Simulation summary

a-SiO2 with a surface OH coverage of 4.1 per nm², reaction [C2H3O2]* + MoOCl4 → Cl* + [C2H3O2]MoOCl3 at a full inhibitor layer of acetic acid (bound by AcOH + OH* → C2H3O2* + H2O; 3.4 per nm²), less one molecule per cell,, 1.45 nm² surface unit cell
functional: optB88-vdW//r2SCAN+rVV10
remark: not checked against measurements; from a constrained structure, not a true saddle; one patch of a glass that a learned potential made; the slab has a lower form
transition-state energy (relative to the separated reactants): 0.76 eV
activation barrier (from the adsorbed state): 1.77 eV

freestanding (110)-oriented tetragonal Hf0.5Zr0.5O2 (P42/nmc) thin film with a thickness of 2 cation layers, indexed with a = 3.6 Å, b = 3.6 Å, c = 5.2 Å, alternating Hf/Zr layers, coverage of 2 H2O per 26 Å² surface cell on each side
functional: HSE06 on r2SCAN+rVV10 geometries
remark: not checked against measurements; sensitive to the arrangement of H; the k-mesh can miss a band edge
ionisation energy (mean of both faces): 6.37 eV
electron affinity (mean of both faces): 0.75 eV
calculated band gap (counting any surface states): 5.62 eV

the reaction Ir(cod)* → Ir* + cod* on Ir(211), cod: 1,5-cyclooctadiene
functional: harmonic transition-state theory on optB88-vdW//rev-vdW-DF2
remark: the same calculation in rev-vdW-DF2 missed its lab check on barriers; only an estimate, as no saddle converged
log10 of the forward rate constant in s⁻¹ (200 °C): -0.2
log10 of the forward rate constant in s⁻¹ (300 °C): 2.1
log10 of the forward rate constant in s⁻¹ (400 °C): 3.7
log10 of the backward rate constant in s⁻¹ (300 °C, per site at unit coverages): 3.8

diamond (C), complex formed by substitutional beryllium and substitutional oxygen, q = -2, point group Cs
functional: RPBE at r2SCAN's lattice
mean distance from O to 2 C neighbours (for the defect's O): 1.439 Å
bond length Be-O (at the defect): 1.590 Å

reaction Mo(Cp)* → Mo(cyclo[CCHCHCHCH])* + H* on Mo(111)
functional: r2SCAN+rVV10//rev-vdW-DF2
remark: this method puts whole depositions too far uphill
reaction energy (each species adsorbed separately): 0.19 eV

NiSi-on-NiSi(111) thermal ALD (Ni/Si-terminated starting surface, NiCl2 pulse then SiH3Cl pulse), doses: 10 Pa for 2 s then 100 Pa for 10 s, with 5 s purges
functional: a mean-field microkinetic model on optB88-vdW//rev-vdW-DF2 (worse than guessing on published processes)
remark: this model missed its lab check; growth from the precursor alone may be false; some by-products' volatility is assumed; a dose's limit may be the assumed depth at some temperatures
lowest temperature of the ALD window (scanned from 50 to 400 °C): 275 °C
highest temperature of the ALD window (scanned from 50 to 400 °C): 400 °C

chlorine ad-atom on a free-standing InSe sheet one layer thick
functional: r2SCAN+rVV10 with spin–orbit coupling
remark: such values missed their lab check
transition level above valence band (+1/0): 1.13 eV
transition level below conduction band (+1/0): 0.92 eV
transition level relative to the vacuum level (+1/0): -5.11 eV

amorphous In-Ga-Zn oxide (In:Ga:Zn = 4:2:3), O atom (neighbours Zn at 2.04 Å (which has 4 O), In at 2.16 Å (5 O), In at 2.25 Å (5 O), In at 2.27 Å (6 O); 2.88 Å from the defect) at an O vacancy (charge 0; the missing O was bonded to 2 In and 2 Ga; nearest metals Ga at 1.5 Å, Ga at 1.9 Å, In at 2.4 Å, In at 2.5 Å and Zn at 3.5 Å)
functional: HSE06 ΔSCF on r2SCAN geometries
remark: not checked against measurements; a learned potential made the glass; it may ionize in a larger cell
core-level O 1s binding-energy shift (relative to its element's mean in the defect-free film): -0.15 eV

an adlayer of Me-amd on Co/Si-terminated CoSi(100), 1.17 nm² cell, Me-amd: N,N'-dimethylacetamidinate
functional: RPBE//rev-vdW-DF2
remark: not checked against measurements; a forced packing, past saturation
mean formation energy per adsorbate (4.3 per nm², against CH4(g), NH3(g) and H2(g)): 6.25 eV

the fcc Cu(111) / 3 atomic planes of Ta-terminated rock-salt TaN(111) / fcc Cu(111) junction, listed from the bottom up, matched at 13:9:13 surface cells, strained by up to 1.5%, each crystal's close-packed rows turned from the last one's by 14° then 14°, the two leads twinned
functional: DFT-r2SCAN
remark: this method missed its lab check; an idealized interface
work of adhesion (between the TaN and the upper Cu): 4.01 J/m²

[WO2(C2O4)(OH)2]2− in water, distorted octahedral, singlet, ligand bound by 2 carboxyl O; ligand, in any protonation state: oxalate
functional: ωB97M-V/SMD//B3LYP-D4 with no outer waters
Wiberg bond order from W to the ligand's carboxyl O: 0.29
Wiberg bond order from W to oxo: 1.60
Wiberg bond order from W to hydroxide: 0.71

the reaction RuCl4(g) + 2/3 B2H6(g) → Ru(s) + 4/3 BCl3(g) + 2 H2(g)
functional: CCSD(T) with measured sublimation enthalpies
reaction enthalpy at 298 K: -4.84 eV